{"compound": "the reaction Mo((CH3)3CN)2(N(CH3)2)2* → Mo(CH3C(CH2)(CH3)N)((CH3)3CN)(N(CH3)2)2* + H* on Mo(321) precovered with 3.0 N(CH3)2 per nm²", "system": "1.67 nm² cell", "method": "r²SCAN+rVV10//rev-vdW-DF2", "remark": "the same calculation in rev-vdW-DF2 missed its lab check on clean surfaces' barriers; the program warned about an electronic state; an adsorbed state may be short-lived; the top lies below the separated reactants or products", "E_TS − E_IS, with the adsorbed reactant as initial state [eV]": -0.09}
{"compound": "reaction Rh(acac)(cod)* → Rh(acac)* + cod* on Rh(111) precovered with 5.1 O per nm²", "system": "1.57 nm² cell, acac: acetylacetonate, cod: 1,5-cyclooctadiene", "method": "rev-vdW-DF2", "remark": "this method missed its lab check on clean surfaces' barriers; the barrier may be far too high, as the path may not begin at the reactant's lowest pose; only an estimate, as no saddle converged", "E_TS − E_IS, with the adsorbed reactant as initial state [eV]": 2.01}
{"compound": "CH3CH2OH(ads) → CH3CHOH(ads) + H(ads) on Ir(111) with 1.9 nm⁻² of preadsorbed hexafluoroacetylacetonate", "system": "1.61 nm² cell, hfac: hexafluoroacetylacetonate", "method": "optB88-vdW//rev-vdW-DF2", "remark": "the same calculation in rev-vdW-DF2 missed its lab check on clean surfaces' barriers; the barrier may be too high, as the path starts above the reactants' lowest state", "E_TS − E_IS, with the adsorbed reactant as initial state [eV]": 1.10, "reverse barrier referenced to the products adsorbed separately [eV]": 0.90}
{"compound": "*CH3OH → *CH3O + *H on PF3*-precovered Ru(0001), 2.9 PF3* nm⁻²", "system": "lateral cell area: 1.02 nm²", "method": "RPBE//rev-vdW-DF2", "E_TS − E_IS, with the adsorbed reactant as initial state [eV]": 1.05, "reverse barrier referenced to the products adsorbed separately [eV]": 1.37, "change in apparent activation energy relative to the clean surface, both measured from the gas phase [eV]": 0.13}
{"compound": "Al(N(CH3)2)2Cl(ad) → Al(N(CH3)2)2(ad) + Cl(ad) on NiAl(100) (Al-terminated)", "method": "optB88-vdW//rev-vdW-DF2", "remark": "the same calculation in rev-vdW-DF2 missed its lab check", "E_TS − E_IS, with the adsorbed reactant as initial state [eV]": 0.75, "E_a,app (from the gas-phase reactant) [eV]": -2.93}